Calculated properties

hexagonal LiY₂C₃O₉F (space group P6̄m2) by r²SCAN -> ΔEf -2.55 eV per atom
tetragonal W₄Ru (space group I4/m) by MS-PBEl -> computed VBM–CBM gap 0.00 eV